DFT results

(01-12)-oriented BaCa2Mg9 surface in R-3m, terminated by 3 Mg over Ca by r2SCAN -> tensile surface stress averaged over directions 0.2 N/m
Zr3Ge in P42/n, (110) surface, ending in 2 Zr over ZrGe by r2SCAN -> tensile surface stress averaged over directions 0.9 N/m
CuGaAl4Se8 in P-42m, (103) surface, ending in half a plane of CuGa over 2 Se by r2SCAN -> tensile surface stress averaged over directions 0.1 N/m
(001)-oriented Pd5Te surface in C2/m, terminated by a half layer of Te over Pd by r2SCAN -> tensile surface stress averaged over directions 2.4 N/m
(20-1)-oriented V5Te4 surface in C2/m, terminated by Te over V by r2SCAN -> tensile surface stress averaged over directions 0.7 N/m
Mg4NiPt3 in I4/mmm, (001) surface, ending in half a plane of NiPt over 2 Mg by r2SCAN -> tensile surface stress averaged over directions 0.9 N/m
(001)-oriented Ca4YS5 surface in I4/mmm, terminated by CaS over CaS and YS by r2SCAN -> tensile surface stress averaged over directions 1.1 N/m
(001)-oriented Hf2Pd2InSb surface in I-42d, terminated by a half layer of Pd over Hf2InSb by r2SCAN -> tensile surface stress averaged over directions 1.7 N/m